We ran r2SCAN+rVV10//rev-vdW-DF2 on the reaction Ru(cymene)(tmm)* → Ru(cyclo[C(C(CH3)2)CHCHC(CH3)CHCH])(tmm)* + H* on Ru(0001) precovered with 10.1 H per nm² (1.59 nm² cell, cymene: p-cymene, tmm: trimethylenemethane) (remark: the same calculation in rev-vdW-DF2 missed its lab check on clean surfaces' barriers; the search may have missed a lower arrangement of the layer; any barrier to entering the layer is left out) and found that its energy of the transition state relative to the gas-phase reactant is -1.64 eV.